1. N substituting for O near the a-Al2O3/a-InGaZn4O7 interface, 1.0 Å into the amorphous InGaZn4O7 from interface 1, at a site bonded to 1 Al + 2 Ga + 1 Zn: HSE (remark: one site in one model; a metastable level; this method missed its lab check) optical (vertical) transition level ε_opt(0→-1) with respect to the valence band maximum of amorphous InGaZn4O7 2.50 eV, relaxation energy after the vertical transition from charge 0 to -1 1.25 eV, optical (vertical) transition level ε_opt(-1→0) with respect to the valence band maximum of amorphous InGaZn4O7 0.19 eV, relaxation energy after the vertical transition from charge -1 to 0 1.06 eV, configuration coordinate displacement ΔQ for the 0/-1 transition 4.4 amu^½ Å